First-principles data

crystal  space group  case  method  energy relative to the unstrained cell [meV/atom]  uniaxial stress, positive in tension [GPa]
zircon-type ScPO4  I41/amd  +1.5% uniaxial strain along [110], other dimensions held  PET-OMat-S (machine-learned potential)  1.355  2.594